{"compound": "an O vacancy near the interface of orthorhombic Hf0.5Zr0.5O2(100) on amorphous Al2O3", "system": "5.9 Å into the orthorhombic Hf0.5Zr0.5O2 from interface 1, at a site bonded to 1 Hf + 2 Zr", "method": "r2SCAN", "remark": "one site in one model; a metastable level in HSE06; the defect moves or rebonds away from this site; the same calculation in HSE06 missed its lab check", "Fermi energy, from the orthorhombic Hf0.5Zr0.5O2 VBM, at which charge states +2 and +1 are equally stable [eV]": 4.04}